DFT results

## hydroxylated monoclinic ZrO2(-111), with 4.5 bridging OH per nm², HfCl4 adsorbed on a full inhibitor layer of acetic acid (bound by AcOH + OH* → C2H3O2* + H2O; 4.5 per nm²), less one molecule per cell,, 1.33 nm² cell
r2SCAN+rVV10 results
d_min(Hf_molecule–O_inhibitor): 2.32 Å
closest Cl···Zr contact, Cl of the molecule to Zr of the surface: 2.68 Å
closest Hf···O contact, Hf of the molecule to O of the surface: 2.06 Å
z(Hf, precursor) − z(top heavy atom, undisturbed layer): -1.1 Å
net charge of the adsorbed molecule by Bader charge analysis: -0.13 e

## a-SiO₂ with a surface OH coverage of 4.1 per nm², HfCl4 adsorbed on a full inhibitor layer of benzoic acid (bound by PhCOOH + OH* → C7H5O2* + H2O; 3.4 per nm²), 1.45 nm² cell
r2SCAN+rVV10 results
remark: one patch of a glass that a learned potential made; the slab has a lower form
d_min(Hf_molecule–O_inhibitor): 2.19 Å
z(Hf, precursor) − z(top heavy atom, undisturbed layer): -1.5 Å
net charge of the adsorbed molecule by Bader charge analysis: -0.06 e

## Cu native-oxide surrogate, Cu₂O(100) with 5.6 bridging OH per square nanometer, HfCl4 adsorbed on a full inhibitor layer of acetic acid (bound by AcOH + OH* → C2H3O2* + H2O; 5.6 per nm²), 1.43 nm² cell
r2SCAN+rVV10 results
d_min(Hf_molecule–O_inhibitor): 2.13 Å
z(Hf, precursor) − z(top heavy atom, undisturbed layer): 0.3 Å
net charge of the adsorbed molecule by Bader charge analysis: -0.09 e